Simulation summary

Crystal	Space group	System	Theory	E_vac − EF [eV]
Sc5Si3	P63/mcm	(0001) surface, ending in Sc3Si3 over 2 Sc	DFT-r2SCAN	4.16
Ta2C	Pnnm	(100) surface, ending in 2 Ta over C	DFT-r2SCAN	4.76
half-Heusler NiMnSb(111) surface	F-43m, cubic	outermost layer Mn, subsurface Ni	DFT-r2SCAN	3.68
AmSb	Fm-3m	(111) surface, ending in half a plane of Sb over Am	r2SCAN+rVV10	4.77